Computed values

- TaV₈Mo in C2/m, #12: MACE-MPA-0 (machine-learned potential) volume 14 Å³/atom
- Zn4TeSe3 in R-3m: HSE06+D3 volume 25 Å³/atom
- Al₂In₂NPAs₂ in Pmm2, #25: PET-OMAD-S (machine-learned potential) volume 21 Å³/atom
- Na₃Tl₂Br₅ in C2/m, #12: DFT-HSE06 volume 32 Å³/atom
- Sc₄In₄Te₇Se in R3m, #160: DFT-PBEsol volume 29 Å³/atom
- Ag₇In₃ in C2/m, #12: DFT-PBEsol volume 18 Å³/atom
- Ti₄IrRh in P4/mmm, #123: r2SCAN+SOC volume 15 Å³/atom
- Li₂ReBr₆ in P3̄1m, #162: r2SCAN+rVV10 (remark: not the ground state) volume 26 Å³/atom
- TiZr₂Ga₂ in P4/mbm, #127: DFT-r2SCAN volume 19 Å³/atom
- TiNb₂C₂ in C2/c, #15: DFT-r2SCAN volume 13 Å³/atom
- Sc₆PtTe₂ in P6̄2m, #189: DFT-r2SCAN volume 22 Å³/atom
- Tl₅BiTe₄ in C2/m, #12: DFT-HSE06 volume 37 Å³/atom
- SrCaPd₂Ag₂ in Imm2, #44: GAM volume 24 Å³/atom
- In₃Bi₂SbS₆ in Cm, #8: rVV10 volume 28 Å³/atom
- Mg₄Ce₂PtCu in Amm2, #38: DFT (LDA) volume 21 Å³/atom
- Cd₂Zn₄S₃Se₃ in Cm, #8: Stillinger-Weber (force field) volume 23 Å³/atom